Task: estimate the rev-vdW-DF2 result for the elementary step CoH(PF₃)₄* → Co(PF₃)₄* + H* at the Co/Si-terminated (110) surface of CoSi₂ (remark: this method missed its lab check).
Answer: activation barrier relative to the adsorbed reactant 0.55 eV and ETS − E(gas-phase reactant) 0.00 eV

Q: What does DFT (r2SCAN) give for the recoil ejection of SiF from the surface of initially bare Si(100), with buckled dimers (p(2×2)), then modified (added HF: 1.7 per nm²) (kick along the outward normal to the group SiF as a whole, which has 3 Si-Si bonds to the surface and whose Si lies 1.50 Å below the highest atom, 1.18 nm² cell at 0 K) (remark: this method missed its lab check on differences between elements' cohesive energies)?
A: The unrelaxed removal energy of neutral SiF (all atoms fixed) is 6.26 eV.